First-principles data

With r2SCAN, with independent particles, we obtain for Zr8Mg (space group C2/m) an extinction coefficient k of the film at 193 nm of 1.89, an optical constant n of the film at a wavelength of 193 nm of 0.85 and an absorber thickness for OD = 3 at λ = 193 nm of 61 nm. With r2SCAN, with independent particles, we obtain for Pd3PtAl3Si (space group R3) an extinction coefficient k of the film at 193 nm of 1.80, an optical constant n of the film at a wavelength of 193 nm of 1.97 and an absorber thickness for OD = 3 at λ = 193 nm of 59 nm. Calculations on Sb2AsS2 (space group C2/m) with r2SCAN+rVV10 with the gap of HSE06, with independent particles yield an extinction coefficient k of the film at 193 nm of 2.43 and an optical constant n of the film at a wavelength of 193 nm of 1.27. With r2SCAN, with independent particles, we obtain for RuCo2Sc6 (space group Immm) an extinction coefficient k of the film at 193 nm of 1.98 and an optical constant n of the film at a wavelength of 193 nm of 0.92. Calculations on SnCoDy (space group Pnma) with r2SCAN, with independent particles yield an extinction coefficient k of the film at 193 nm of 2.16 and an optical constant n of the film at a wavelength of 193 nm of 1.55. Calculations on Zn2Au5Ag5 (space group C2/m) with r2SCAN, with independent particles yield an extinction coefficient k of the film at 193 nm of 1.27 and an optical constant n of the film at a wavelength of 193 nm of 1.28. Calculations on PtGeS (space group Pca21) with r2SCAN+rVV10 with the gap of HSE06, with independent particles yield an extinction coefficient k of the film at 193 nm of 2.16 and an optical constant n of the film at a wavelength of 193 nm of 1.97. Calculations on Tm2Cr2C3 (space group C2/m) with r2SCAN, with independent particles yield an extinction coefficient k of the film at 193 nm of 1.80 and an optical constant n of the film at a wavelength of 193 nm of 1.80. With r2SCAN, with independent particles, we obtain for CuPd6U (space group P4/mmm) an extinction coefficient k of the film at 193 nm of 2.04 and an optical constant n of the film at a wavelength of 193 nm of 1.22. With r2SCAN, with independent particles, we obtain for Pd8Pu (space group I4/mmm) an extinction coefficient k of the film at 193 nm of 1.80, an optical constant n of the film at a wavelength of 193 nm of 1.09 and an absorber thickness for OD = 3 at λ = 193 nm of 62 nm. Calculations on InNi4Zr (space group F-43m) with r2SCAN, with independent particles yield an extinction coefficient k of the film at 193 nm of 1.85, an optical constant n of the film at a wavelength of 193 nm of 1.11 and an absorber thickness for OD = 3 at λ = 193 nm of 60 nm. Calculations on Fe6Si2B (space group P-62m) with r2SCAN, with independent particles yield an extinction coefficient k of the film at 193 nm of 2.07 and an optical constant n of the film at a wavelength of 193 nm of 2.11. Calculations on NiCa3Ge3 (space group C2/m) with r2SCAN, with independent particles yield an extinction coefficient k of the film at 193 nm of 1.76, an optical constant n of the film at a wavelength of 193 nm of 1.38 and an absorber thickness for OD = 3 at λ = 193 nm of 62 nm. Calculations on BiNiMg4 (space group C2/c) with r2SCAN, with independent particles yield an extinction coefficient k of the film at 193 nm of 1.76 and an optical constant n of the film at a wavelength of 193 nm of 0.54. Calculations on antiperovskite PtMn3N (space group Pm-3m) with r2SCAN, with independent particles yield an extinction coefficient k of the film at 193 nm of 1.92 and an optical constant n of the film at a wavelength of 193 nm of 1.37. With r2SCAN with the gap of HSE06, with independent particles, we obtain for MnBaS2 (space group Pnma) an extinction coefficient k of the film at 193 nm of 1.03 and an optical constant n of the film at a wavelength of 193 nm of 2.36.